| formula | symmetry | system | functional | result |
|---|---|---|---|---|
| Y₂Ba₂O₅ | C2/m | -4.5% axial strain in the [100] direction | DFT-r2SCAN | low-frequency dielectric constant 16 |
| BiAuO₂ | P2₁/m | - | AM05 | calculated electronic band gap 1.0 eV |